First-principles data

Formula, Symmetry, System, Method, Remark, Result
Ir₃Ni₃Cd₂ intermetallic, Pmmm, -, r2SCAN meta-GGA, -, average DOS within approximately ±0.2 eV of the Fermi level 1.093 states/eV per atom; spin polarization P close to the Fermi level -20.64 %; Voigt–Reuss–Hill shear modulus 63.25 GPa; VRH-averaged elastic modulus E 170.9 GPa; largest on-site spin moment 0.636 μ_B; VRH Poisson's ratio 0.351
CoNi₂CuSn₄ intermetallic, P3m1, -, HSE06 hybrid DFT, -, average DOS within approximately ±0.2 eV of the Fermi level 0.418 states/eV per atom
cerium disilicide, I4₁/amd, -, DFT-LDA, -, average DOS within approximately ±0.2 eV of the Fermi level 1.583 states/eV per atom
platinum germanide Pt₇Ge₄, Imm2, -, r2SCAN meta-GGA, -, ΔHf -0.28 eV per atom
cadmium nickel oxide Cd₂NiO₃, P3̄m1, -, SevenNet-l3i5 (machine-learned potential), -, second-order elastic constant C44 44.94 GPa; VRH Poisson's ratio 0.369; polycrystalline P-wave velocity 5.429 km/s; transverse sound velocity vt of the polycrystalline aggregate 2.470 km/s; θD from elastic constants 360.6 K
LiAgHgTaTe4, P222, -, HSE06 hybrid DFT, -, average DOS within approximately ±0.2 eV of the Fermi level 0.132 states/eV per atom
strontium calcium selenide SrCaSe₄, P4/nbm, -, HSE12s, -, strong-absorption edge at α = 10 × 10⁴ cm⁻¹ 2.994 eV; R at 589 nm 21.52 %; optical constant n at 589 nm 2.730; k at 589 nm 0.000; optical constant n at 193 nm 2.028; k at 193 nm 1.415
InAl₄P₄N, Imm2, -, GGA-PBEsol, -, compression modulus 95 GPa
ZnAc2O4, I4/mmm, -0.5% biaxial strain in the (001) plane, r2SCANh, -, calculated direct band gap 4.221 eV
zirconium tungsten vanadium carbide ZrWV₂C₄, C2/m, -, PET-OMat-S (machine-learned potential), -, compression modulus 249 GPa
Ba3LaZn4, P4/mmm, -, PET-OMat-S (machine-learned potential), -, ΔHf -0.20 eV per atom
Ta₄Rh intermetallic, I4/m, -3% biaxial strain in the (001) plane, GGA-PBEsol, -, average DOS within approximately ±0.2 eV of the Fermi level 0.683 states/eV per atom; E_strain 30.66 meV per atom; mean in-plane stress σ∥ (positive = tensile) -9.835 GPa
MgPdAu₆ intermetallic, I4/mmm, -1.6% biaxial strain in the (001) plane, r2SCAN meta-GGA, -, a-axis lattice constant 3.978 angstrom; c lattice constant 17.14 angstrom; density 16.07 g cm⁻³; mean distance to the closest neighbouring atom 2.814 angstrom; smallest first-neighbour distance of palladium 2.813 angstrom; longest center-to-vertex distance in the Pd coordination polyhedron 2.854 angstrom
In₃AlN₂P₂, Pmm2, -, HSE03, -, average DOS within approximately ±0.2 eV of the Fermi level 0.046 states/eV per atom
lithium barium chromium oxide Li₂BaCrO₄, I4̄2m, -, GGA-PBEsol, -, direction-averaged hole mass mh (harmonic mean) 2.740 mₑ; Voigt–Reuss–Hill shear modulus 29.93 GPa; VRH-averaged elastic modulus E 80.20 GPa; second-order elastic constant C11 134.8 GPa; second-order elastic constant C12 65.38 GPa; second-order elastic constant C13 58.62 GPa
AuAg2In4, C2/m, -, PET-OMAD-S (machine-learned potential), -, ΔHf -0.11 eV per atom
TaP, Fm-3m, -, DFT-LDA, -, average DOS within approximately ±0.2 eV of the Fermi level 0.691 states/eV per atom; avg. Fermi velocity vF 7.143 10⁵ m/s
tantalum disulphide, P6̄m2, -, HSE12s, -, average DOS within approximately ±0.4 eV of the Fermi level 0.545 states/eV per atom
magnesium zinc germanide MgZnGe, P6₃/mmc, -, GGA-PBEsol, -, ΔHf -0.07 eV per atom
Pt₄SiGe₃, Pmm2, -, r2SCAN meta-GGA, -, average volume per atom 20.0 A^3/atom
praseodymium bismuth selenide PrBiSe₃, Cmcm, on the lattice of PrLuSe3, GGA-PBEsol, -, mean distance to the closest neighbouring atom 2.823 angstrom; average nearest-neighbor distance at the 6-coordinate Bi site 2.839 angstrom
NbPd₃Zn₂ intermetallic, P4/mmm, -, DFT-LDA, doubtful: it includes the strain energy of another functional's geometry, ΔHf -0.50 eV per atom
rhombohedral elemental phosphorus, -, +0.5% uniaxial strain along [1-100], N12, -, average DOS within approximately ±0.2 eV of the Fermi level 0.149 states/eV per atom
Hf₅Ga₄ intermetallic, P6₃/mcm, on the lattice of Hf5Al4, MACE-MPA-0 (machine-learned potential), -, Voigt–Reuss–Hill shear modulus 54.21 GPa; VRH-averaged elastic modulus E 137.4 GPa; second-order elastic constant C11 180.7 GPa; second-order elastic constant C12 74.13 GPa; second-order elastic constant C13 48.92 GPa; second-order elastic constant C33 183.5 GPa